Simulation summary

* (011̄1) calcium digermanide surface [P3̄m1, No. 164]: r2SCAN surface energy σ 0.64 J m-2
* TlCuCd2Sb2S6 [I-42m]: HSE06 theoretical smallest valence-to-conduction band separation at the same k-point 2.25 eV
* PtNiO₃ [R3̄, No. 148]: r2SCAN bulk modulus 207 GPa
* kesterite SnZnAg₂Te₄, temperature: 300: r²SCAN+rVV10 lattice thermal conductivity along the c axis at 300 K (BTE, r2SCAN) 1.53 W m⁻¹ K⁻¹
* pyrite-type SiN₂: Meep, on r²SCAN with the gap of HSE06 extinction ratio of the wire-grid polariser at a wavelength of 193 nm 0.0 dB, wire-grid transmission for the passed polarisation at 193 nm 95 %
* cobaltous sulfide [P6₃mc, No. 186]: r2SCAN D_calc 4.22 g/cc, decomposition energy ΔEd (compound minus competing phases) 23 meV per atom, cohesive energy 4.33 eV per atom [experiment: CoS (P63/mmc): cohesive energy = 805 kJ/mol (heats of formation); CoS (phase not stated): density = 5.45 g/cm³ (described as amorphous powder)]
* Ga₂Ge₃O₉ [Cm, No. 8]: HSE06 total magnetic moment per atom 0.00 μB per atom
* SiAsTe₃ [R3̄, No. 148]: HSE06 ΔHf -0.06 eV per atom
* NaAgGaAlO4 [Pc]: r²SCAN+rVV10 theoretical energy gap 1.57 eV
* TaCu₂LiS₄ [P4̄2m, No. 111], temperature: 300: Boltzmann equation in PET-MAD, on a structure that the potential relaxed and DFT didn't direction-averaged lattice thermal conductivity at 300 K from the phonon BTE with a machine-learning interatomic potential 5.00 W m⁻¹ K⁻¹, κL along the highest-κL direction (BTE, MLIP, 300 K) 6.54 W m⁻¹ K⁻¹, κL along the lowest-κ direction at 300 K (MLIP, BTE) 1.91 W m⁻¹ K⁻¹, ratio of maximum to minimum directional lattice thermal conductivity at 300 K from the Boltzmann transport equation with a machine learning interatomic potential 3.42, mean phonon thermal conductivity κph at 300 K for isotopically pure material (Boltzmann transport, machine-learned force field) 5.02 W m⁻¹ K⁻¹, mean relative phonon linewidth at 300 K (BTE, machine-learning potential) 3.68 %
* Cu₃K₂Se₃ [P6₃/mcm, No. 193]: r²SCAN+rVV10 shear modulus 16 GPa, elastic modulus 43 GPa
* Zn₃LaSrNaO₆ [P2₁2₁2₁, No. 19]: r2SCAN shear modulus 48 GPa, elastic modulus 122 GPa